With HSE06 on r2SCAN geometries, we obtain for a Ga atom (bonded to 4 O; 3.28 Å from the defect) at an O vacancy holding one H (charge -1; as H on metal; the missing O was bonded to 2 Ga and 1 Zn; nearest metals Ga at 1.4 Å, Zn at 1.9 Å, Ga at 2.3 Å, Ga at 3.0 Å and Zn at 3.4 Å) in amorphous InGaZnO4 (remark: such values missed their lab check; a learned potential made the glass; it may ionize in a larger cell; metals trap two of the electrons, and in HSE06 such forms are almost never as stable as charge +1) a gallium-71 quadrupolar coupling C_Q of -11.6 MHz.

With HSE06 on r2SCAN geometries, we obtain for a Ga atom (bonded to 4 O; to 5 O without the defect; 3.43 Å from the defect) at an O vacancy holding one H (charge -1; as H on metal; the missing O was bonded to 1 In and 2 Ga; nearest metals In at 1.8 Å, Ga at 2.0 Å, Ga at 2.2 Å, Ga at 3.3 Å and Ga at 3.5 Å) in non-crystalline In-Ga oxide of metal composition In:Ga = 1:5 (remark: such values missed their lab check; a learned potential made the glass; metals trap two of the electrons, and in HSE06 such forms are almost never as stable as charge +1; the sign means little, as η is near 1) a gallium-71 quadrupolar coupling C_Q of 14.9 MHz.